Computed values

According to r2SCAN+rVV10, ordered NiTe0.5S0.5 (P-3m1) has a volume of 18.4 Å³ per atom.

According to r2SCAN+rVV10, SnWO3 (R-3) has a volume of 14.6 Å³ per atom.

At the r2SCAN+rVV10 level, TiTeF8 (P21/m) shows a volume of 15.7 Å³ per atom.

According to r2SCAN+rVV10, Sc3AsO6 (P-1) has a volume of 13.1 Å³ per atom.

According to DFT (r2SCAN), MnCoP2 (Pmn21) has a volume of 11.7 Å³ per atom.

At the r2SCAN+U+rVV10 level, SnCoF7 (C2221) shows a volume of 12.1 Å³ per atom.

According to DFT (r2SCAN), FeB-type PtY has a volume of 22.1 Å³ per atom.

At the r2SCAN+rVV10 level, WSbO5 (P1) shows a volume of 12.5 Å³ per atom.